Simulation summary

| Compound | Functional | Remark | GB energy [J m-2] |
|---|---|---|---|
| Σ3 (331̄)/(1 1 13)[11̄0] ATGB in fcc Al | PBEsol | the same calculation in r2SCAN missed its lab check; a lower structure may exist | 0.357 |
| asymmetric 51.7° grain boundary (6 -8 5)/(2 0 -1) (Σ25) in fcc Ir | RPBE | not checked against measurements | 1.65 |